In4P2AsSb [R3m], +1.6% biaxial strain in the (0001) plane | PET-MAD-S 1.6 (machine-learned potential) | energy relative to the unstrained cell 4.922 meV/atom | mean in-plane stress, positive in tension 1.712 GPa
YScSi2O7 [C2], +3.6% shear strain between [010] and [100] | DFT (PBEsol) | energy relative to the unstrained cell 2.869 meV/atom | shear stress 2.082 GPa
willemite-II silicon nitride, -1.5% uniaxial strain along [111] | DFT (PBEsol) | energy relative to the unstrained cell 3.582 meV/atom | uniaxial stress, positive in tension -7.751 GPa
Ba2TiRuO6 [P4/mmm], -3% biaxial strain in the (001) plane, other dimensions held | DFT (PBEsol) (remark: doubtful) | energy relative to the unstrained cell 35.51 meV/atom
MgZn3O4 [P3m1], -2.25% biaxial strain in the (10-10) plane | MACE-MPA-0+D3(BJ) (machine-learned potential) | energy relative to the unstrained cell 6.572 meV/atom | mean in-plane stress, positive in tension -3.796 GPa
In3GaO6 [R3], +2.25% shear strain between [0001] and [11-20] | PET-MAD-S 1.6+D3(BJ) (machine-learned potential) | energy relative to the unstrained cell 1.324 meV/atom | shear stress 1.621 GPa
cubic tungsten trioxide, -0.5% biaxial strain in the (001) plane | rSCAN | energy relative to the unstrained cell 1.803 meV/atom | mean in-plane stress, positive in tension -3.649 GPa
cubic rubidium hexaiodoplatinate, +3% biaxial strain in the (001) plane | r2SCAN meta-GGA | energy relative to the unstrained cell 2.816 meV/atom | mean in-plane stress, positive in tension 0.328 GPa
thiospinel CuTi2S4, -2% biaxial strain in the (001) plane | DFT (PBE) | energy relative to the unstrained cell 6.246 meV/atom | mean in-plane stress, positive in tension -2.776 GPa
arsenic trisulfide (As2S3) [P-1], -1.5% uniaxial strain along [100] | DFT-LDA (remark: doubtful: it includes the strain energy of another functional's geometry) | energy relative to the unstrained cell 0.288 meV/atom
Ge7Si [P3m1], +1% biaxial strain in the (0001) plane, other dimensions held | Tersoff (force field) | energy relative to the unstrained cell 2.761 meV/atom | mean in-plane stress, positive in tension 1.934 GPa
ZrSe3 [P21/m], +2% uniaxial strain along [010] | r²SCAN+D3(BJ) | energy relative to the unstrained cell 3.538 meV/atom | uniaxial stress, positive in tension 2.372 GPa
BST50 (BaSrTi2O6) [Amm2], -0.75% uniaxial strain along [001] | PET-MAD-S 1.6 (machine-learned potential) | energy relative to the unstrained cell 0.250 meV/atom | uniaxial stress, positive in tension -0.931 GPa
Nb3WO8 [Cmmm], +1.5% biaxial strain in the (100) plane | r2SCAN meta-GGA (remark: doubtful) | energy relative to the unstrained cell 9.089 meV/atom
Sn2Ge3Te5 [C2/m], +2.4% shear strain between [100] and [010] | DFT (PBE) | energy relative to the unstrained cell 3.028 meV/atom | shear stress 1.393 GPa
zinc-blende GaP [F-43m], -3% biaxial strain in the (001) plane, other dimensions held | PBEsol+D3(BJ) | energy relative to the unstrained cell 25.71 meV/atom | mean in-plane stress, positive in tension -7.177 GPa
Mg6ZnS7 [R-3m], -0.75% biaxial strain in the (0001) plane | DFT (PBE) | energy relative to the unstrained cell 1.048 meV/atom | mean in-plane stress, positive in tension -1.279 GPa
Bi3SbSeTe5 [Cm], +1% biaxial strain in the (100) plane | PBE+D3(BJ) | energy relative to the unstrained cell 1.291 meV/atom | mean in-plane stress, positive in tension 0.640 GPa
Ge3Br2I4 [P-3m1], +1% biaxial strain in the (0001) plane | rev-vdW-DF2 | energy relative to the unstrained cell 0.911 meV/atom | mean in-plane stress, positive in tension 0.451 GPa
AuZn2Ga2 [Ccc2], -1.5% biaxial strain in the (010) plane | MACE-MPA-0 (machine-learned potential) (remark: doubtful: it relaxed to a cell whose proportions differ from the given one's by over 8%) | energy relative to the unstrained cell 1.930 meV/atom | mean in-plane stress, positive in tension -1.158 GPa
RuNiGeSi [Pmn21], -3% uniaxial strain along [100] | r2SCAN meta-GGA | energy relative to the unstrained cell 8.275 meV/atom | uniaxial stress, positive in tension -6.505 GPa
HZO (HfZrO4) [I-4m2], +3% shear strain between [110] and [001] | DFT (PBEsol) | energy relative to the unstrained cell 0.848 meV/atom | shear stress 0.662 GPa
Ta2WMoC4 [Amm2], +3% biaxial strain in the (010) plane | PET-OMat-S (machine-learned potential) | energy relative to the unstrained cell 37.30 meV/atom | mean in-plane stress, positive in tension 17.36 GPa
WMoSSe3 [Cm], +1.8% shear strain between [010] and [100] | PBE+D3(BJ) | energy relative to the unstrained cell 0.508 meV/atom | shear stress 0.476 GPa